Computed values

Crystal  Space group  System  Method  Result
maricite-type AgMgO4V  -  p-type carriers  r2SCAN+SOC  maximum PF/τ at 300 K 23 ×10¹⁰ W/(m K² s); maximum PF/τ at 600 K 34 ×10¹⁰ W/(m K² s); maximum PF/τ at 900 K 37 ×10¹⁰ W/(m K² s)
F6HfMn  R-3  -  r2SCAN+U  mean on-site interatomic force constant (IFC) for Mn 165 N/m; mean on-site interatomic force constant (IFC) for Hf 502 N/m; mean on-site interatomic force constant (IFC) for F 123 N/m